Cs2Sb2Ti (space group #72), neutral interstitial Cs (Cs_i), 30-atom cell
functional: r²SCAN+rVV10
cell spin magnetic moment: 1 μB
largest atomic spin magnetic moment: 0.605 μB

BiMg3Pt12 (space group #123), substitutional Ni on the Pt site (Ni_Pt) (site 3 of 5), 1 in 24
functional: PET-OMat-S (machine-learned potential)
substitutional energy: 0.5 eV

GaPdRuZr (space group #119)
functional: PET-OMat-S (machine-learned potential)
remark: without LO-TO splitting
maximum zone-center phonon frequency (no LO-TO splitting): 213 cm-1

wurtzite-stannite Cu2HgSe4Si, substitutional Sb on the Hg site (Sb_Hg), 1 in 4
functional: r²SCAN+SOC
remark: doubtful: it includes the strain energy of another functional's geometry
substitutional energy: 1.7 eV